Simulation summary

* Ta3SbO10 (Pm), +0.8% uniaxial strain along [100]: GGA-PBEsol volume 16.7 Å³ per atom